{"compound": "CsLiFeCrV2O9", "space_group": "P2_1/m, No. 11", "method": "HSE", "calculated Eg^dir [eV]": 3.12}
{"compound": "NaCuSn2F10·2H2O", "space_group": "P1, No. 1", "method": "r²SCAN", "formation energy from the elements [eV/atom]": -2.08}